DFT results

| crystal | space group | theory | magnetization M [Bohr magnetons per atom] |
|---|---|---|---|
| KYPuCl6 | P-31c, trigonal | r2SCAN+rVV10 | 0.7 |
| Ca2Fe2O7 | Fd-3m | r2SCAN+U | 0.5 |
| Y3CoAl3 | C2/m, monoclinic | r²SCAN | 0.0 |
| CrU2Se6 | P21/c, monoclinic | r²SCAN | 0.7 |